{"compound": "RbPH", "space_group": "#1", "method": "HSE", "computed least direct gap [eV]": 2.80, "computed band gap with spin-orbit coupling [eV]": 2.64}
{"compound": "Na₃LaSc₂Se₆", "space_group": "#12", "method": "r²SCAN+rVV10", "distance to the next valence band [eV]": 0.00}
{"compound": "RhPdGe₂", "space_group": "#31", "method": "r²SCAN", "plasma frequency [eV]": 3.71, "rms Fermi velocity [×10⁵ m/s]": 5.01, "resistivity times mean free path [×10⁻¹⁶ Ω m²]": 20.5, "lowest plasma frequency [eV]": 2.97, "highest plasma frequency [eV]": 4.83, "resistivity times mean free path along best axis [×10⁻¹⁶ Ω m²]": 14.7}
{"compound": "colusite-type Cu₁₃TiSb₃S₁₆", "method": "r²SCAN", "distance to the next valence band [eV]": 0.00}
{"compound": "PtInSn", "space_group": "#216", "method": "r²SCAN", "electrons per atom (filled shells, Pt 5d)": 9.0, "band centre from the Fermi level (filled shells, Pt 5d) [eV]": -3.73, "electrons per atom (filled shells, In 5s)": 1.2, "band centre from the Fermi level (filled shells, In 5s) [eV]": -5.99, "electrons per atom (filled shells, In 5p)": 1.9, "band centre from the Fermi level (filled shells, In 5p) [eV]": -4.03}
{"compound": "NaCu₂MnCl₆", "space_group": "#15", "method": "r²SCAN+U", "plasma frequency [eV]": 0.67, "rms Fermi velocity [×10⁵ m/s]": 0.90, "resistivity times mean free path [×10⁻¹⁶ Ω m²]": 109, "lowest plasma frequency [eV]": 0.45, "highest plasma frequency [eV]": 0.79, "resistivity times mean free path along best axis [×10⁻¹⁶ Ω m²]": 86.5}
{"compound": "Rb₂Hg₃I₈", "space_group": "#8", "method": "r²SCAN+rVV10", "mean Bader basin volume (Rb) [Å³]": 30.3, "mean Bader basin volume (Hg) [Å³]": 27.7, "mean Bader basin volume (I) [Å³]": 49.9}
{"compound": "NiInSn", "space_group": "#216", "method": "r²SCAN", "reflectance (450 nm) [%]": 64, "reflectance (550 nm) [%]": 63, "reflectance (633 nm) [%]": 48, "reflectance (650 nm) [%]": 46}
{"compound": "laurionite-type Pb(OH)I", "method": "r²SCAN", "mean Bader basin volume (Pb) [Å³]": 24.7, "mean Bader basin volume (O) [Å³]": 15.3, "mean Bader basin volume (H) [Å³]": 2.9, "mean Bader basin volume (I) [Å³]": 45.5}
{"compound": "NdNpO2I2", "space_group": "P4mm", "method": "HSE", "remark": "4f levels left out", "computed least direct gap [eV]": 3.19}
{"compound": "Zn₃InGaO₆", "space_group": "#160", "method": "r²SCAN", "mean Bader basin volume (Zn) [Å³]": 10.5, "mean Bader basin volume (In) [Å³]": 11.8, "mean Bader basin volume (Ga) [Å³]": 7.9, "mean Bader basin volume (O) [Å³]": 13.0}
{"compound": "YMgZn4", "space_group": "F-43m", "method": "r²SCAN", "unscreened plasma energy of free electrons [eV]": 5.21, "lowest plasmon [eV]": 11.84, "plasmonic quality −ε1/ε2 at 633 nm": 0.75, "sunlight absorbed by an opaque piece [%]": 28, "daylight through a 10 nm film [%]": 16, "mean interband ε2 from 800 to 2500 nm": 47}
{"compound": "Bi₁₄O₂₀(SO₄)", "space_group": "#8", "method": "r²SCAN", "density [g/cm³]": 8.47}
{"compound": "Si₂As₂O₇", "space_group": "#2", "method": "r²SCAN+rVV10", "electron mass (at 4° from [110]) [m_e]": 0.94, "electron mass (at 4° from [1−10]) [m_e]": 2.2, "electron mass (at 2° from the normal to the ab plane) [m_e]": 5.8}
{"compound": "MnGaIrO₆", "space_group": "#15", "method": "r²SCAN+U", "electrons per atom (filled shells, Mn 3d)": 4.8, "band centre from the valence band top (filled shells, Mn 3d) [eV]": -3.98, "electrons per atom (filled shells, Ga 4s)": 0.5, "band centre from the valence band top (filled shells, Ga 4s) [eV]": -6.48, "electrons per atom (filled shells, Ga 4p)": 0.6, "band centre from the valence band top (filled shells, Ga 4p) [eV]": -5.08}
{"compound": "BaPdIn₃", "space_group": "#107", "method": "r²SCAN", "absorption of a small sphere in water (400 to 700 nm) [μm²/μm³]": 25, "absorption of a small sphere in water (700 to 1350 nm) [μm²/μm³]": 4.3}